First-principles data

A Zn atom (bonded to 4 O; to 5 O without the defect; 2.38 Å from the defect) at an O vacancy holding one H (charge -1; as H on metal; the missing O was bonded to 3 In and 1 Zn; nearest metals Zn at 1.5 Å, Zn at 1.7 Å, Zn at 1.8 Å, Zn at 2.4 Å and Zn at 3.2 Å) in amorphous InGaZnO4 was studied in DFT-r2SCAN (remark: not checked against measurements; a learned potential made the glass; metals trap two of the electrons, and in HSE06 such forms are almost never as stable as charge +1; includes a lasting rearrangement of the glass; without the cell's charged background, about 0.2 eV higher per unit of positive charge; with the core hole its sign may differ), where its initial-state contribution to the Zn 1s binding energy shift from the average over Zn atoms in the defect-free film equals 0.20 eV and its ΔEB(Zn 1s, initial state) with respect to the same site in the defect-free cell equals 0.03 eV.